As measured, unstrained SiO2 (phase not stated) has a band gap of 9.0 eV (indirect). PBE+D3(BJ) predicts that β-cristobalite SiO2 in Fd-3m, cubic (+3.6% uniaxial strain along [001], other dimensions held) has a calculated bandgap of 5.20 eV.
PBE predicts that SnSiO4 in C2, monoclinic (+1.5% uniaxial strain along [010]) has a calculated bandgap of 2.42 eV.
PBE gives NaCoZr2F11 in C2/m, monoclinic (remark: doubtful) a calculated bandgap of 0.00 eV.
LDA predicts that HfZr3O8 in Amm2, orthorhombic (+2.25% uniaxial strain along [010], other dimensions held) has a calculated bandgap of 3.80 eV.
HSE06 gives Pb3HfTi2O9 in Pmm2, orthorhombic a calculated bandgap of 3.37 eV.
HSE06@PBE gives a sheet of Bi2S3 a calculated bandgap of 1.68 eV.
HSE06@PBE predicts that cristobalite-type BPO4 in I-4, tetragonal has a calculated bandgap of 9.26 eV.
LDA gives Sc3V3Tl2C2 in P-4m2 (-1% biaxial strain in the (110) plane) a calculated bandgap of 0.00 eV.
PBE gives Ta6C2N in P312 a calculated bandgap of 0.00 eV.
HSEsol gives Ge2As2Te5 in P-3m1, trigonal (+1.2% biaxial strain in the (0001) plane) a calculated bandgap of 0.48 eV.
HSE06 gives TiSiC2 in P3m1, trigonal (P3m1 order with 12% unlike pairs) a calculated bandgap of 1.34 eV.
Experiment gives In2O3 (R-3c) an optical gap of 3.7 eV (corundum (α)). HSE06@PBE gives rh-In2O3 a calculated bandgap of 2.68 eV.